First-principles data

Formula  System  Functional  Remark  Initial-state indium 1s core-electron binding energy minus its mean value in the film without defects [eV]  Initial-state In 1s core-level binding energy shift relative to the same atom in the defect-free structure [eV]
low-density a-InGaZnO₄ model with ρ = 4.75 g·cm⁻³  In atom (neighbours O at 2.03, 2.08, 2.10 and 2.44 Å; H at 1.78 Å; nearest metal Zn at 2.90 Å; 1.78 Å from the defect) at an O vacancy holding one H (charge +1; as H on metal; the missing O was bonded to 1 In, 1 Ga and 1 Zn; nearest metals Zn at 1.8 Å, Ga at 2.2 Å, In at 2.2 Å, Ga at 3.2 Å and Zn at 3.7 Å)  r²SCAN  not checked against measurements; a learned potential made the glass; without the cell's charged background, about 0.2 eV higher per unit of positive charge; with the core hole its sign may differ  0.36  0.26